Task: estimate the PBEsol result for NbSe [Cmcm, orthorhombic] (constrained to the VSe lattice).
Answer: density of states within about 0.4 eV of the Fermi level 0.862 states/eV per atom

Q: What does mBEEF give for Ru₅Rh [C2/m, monoclinic] (biaxially strained by +2.4% in the (001) plane)?
A: The density of states within about 0.4 eV of the Fermi level is 0.910 states/eV per atom.

Q: What does rVV10 give for RhMnNi2Se8 [C2/m] (at 4 GPa) (remark: not the ground state)?
A: The density of states within about 0.4 eV of the Fermi level is 0.472 states/eV per atom, the spin polarisation near the Fermi level is -10.70 % and the largest spin moment on one atom is 2.720 μB.

Q: What does rev-vdW-DF2 give for As8Te3 [R-3m] (-1.5% biaxial strain in the (0001) plane)?
A: The density of states within about 0.4 eV of the Fermi level is 0.217 states/eV per atom, the energy relative to the unstrained cell is 3.781 meV/atom and the mean in-plane stress, positive in tension is -1.528 GPa.

Task: estimate the HSE06 result for HfWN₂ [P6̄, hexagonal] ((101̄0) plane strained biaxially by +1.6%, remaining dimensions unchanged).
Answer: density of states within about 0.4 eV of the Fermi level 0.119 states/eV per atom

Task: estimate the rMS-RPBEl result for VSn3S4Te4 [P3m1].
Answer: density of states within about 0.4 eV of the Fermi level 0.396 states/eV per atom, spin polarisation near the Fermi level 27.84 % and largest spin moment on one atom 1.538 μB

Task: estimate the HSE06 result for V3HgN2 [P63/mmc].
Answer: density of states within about 0.4 eV of the Fermi level 0.452 states/eV per atom

Task: estimate the r²SCAN result for Mn₂Fe₂PdNi₃ [C2/m, monoclinic].
Answer: density of states within about 0.4 eV of the Fermi level 0.626 states/eV per atom and largest spin moment on one atom 3.844 μB

Q: What does PBEsol give for NbPtAg₃Pd [Pm, monoclinic] (Amm2-ordered)?
A: The density of states within about 0.4 eV of the Fermi level is 0.563 states/eV per atom and the energy relative to the Pm order is -5.217 meV/atom.

Q: What does r²SCAN give for Ba₃V₂O₇ [I4/mmm, tetragonal]?
A: The density of states within about 0.4 eV of the Fermi level is 0.320 states/eV per atom, the spin polarisation near the Fermi level is 97.91 % and the largest spin moment on one atom is 1.040 μB.

Q: What does r²SCAN+rVV10 give for InBN₂ [P3m1, trigonal]?
A: The density of states within about 0.4 eV of the Fermi level is 0.478 states/eV per atom.

Task: estimate the HSE06 result for Li₂Sn₃SiTe₆ [C2/m, monoclinic].
Answer: density of states within about 0.4 eV of the Fermi level 0.306 states/eV per atom

Q: What does LDA give for PtNi₇B₄ [Cmm2, orthorhombic]?
A: The density of states within about 0.4 eV of the Fermi level is 0.641 states/eV per atom.

Task: estimate the r²SCAN result for Ni₁₀HgAu [C2/m, monoclinic].
Answer: density of states within about 0.4 eV of the Fermi level 1.045 states/eV per atom, spin polarisation near the Fermi level -68.96 % and largest spin moment on one atom 0.758 μB

Q: What does r²SCAN give for Rh₂Co [C2/m, monoclinic]?
A: The density of states within about 0.4 eV of the Fermi level is 1.112 states/eV per atom, the spin polarisation near the Fermi level is -8.74 % and the largest spin moment on one atom is 2.165 μB.

Q: What does HSEsol give for FeCuGe [Cmcm, orthorhombic]?
A: The density of states within about 0.4 eV of the Fermi level is 0.267 states/eV per atom and the largest spin moment on one atom is 2.833 μB.

Q: What does SOGGA give for Au12Sn3Sb [Fmm2]?
A: The density of states within about 0.4 eV of the Fermi level is 0.277 states/eV per atom.

Task: estimate the r²SCAN result for ZrRuSi [Pnma, orthorhombic] (constrained to the TiRuSi lattice).
Answer: density of states within about 0.4 eV of the Fermi level 0.419 states/eV per atom

Task: estimate the vdW-DF2 result for SnGe3Si10 [R3m].
Answer: density of states within about 0.4 eV of the Fermi level 0.088 states/eV per atom

Task: estimate the MGGAC result for FeRh₂Ge [I4/mmm, tetragonal] (parallel spin configuration).
Answer: density of states within about 0.4 eV of the Fermi level 0.399 states/eV per atom, spin polarisation near the Fermi level -33.73 % and largest spin moment on one atom 3.326 μB

Q: What does PBEsol give for MgV₅O₁₂ [C2, monoclinic] (-2% [100] uniaxial strain)?
A: The density of states within about 0.4 eV of the Fermi level is 0.368 states/eV per atom, the spin polarisation near the Fermi level is 51.87 %, the largest spin moment on one atom is 1.382 μB, the energy relative to the unstrained cell is 1.455 meV/atom and the uniaxial stress, positive in tension is -1.781 GPa.

Q: What does mBEEF give for CrAl₃ [I4/mmm, tetragonal]?
A: The density of states within about 0.4 eV of the Fermi level is 0.296 states/eV per atom and the largest spin moment on one atom is 2.979 μB.

Q: What does MGGAC give for Cu5Co7 [P3m1]?
A: The density of states within about 0.4 eV of the Fermi level is 0.615 states/eV per atom, the spin polarisation near the Fermi level is -55.16 % and the largest spin moment on one atom is 1.997 μB.

Task: estimate the HISS+SOC result for Nb₁₆CuPt [Cmmm, orthorhombic] (biaxially strained by +2.4% in the (010) plane).
Answer: density of states within about 0.4 eV of the Fermi level 0.779 states/eV per atom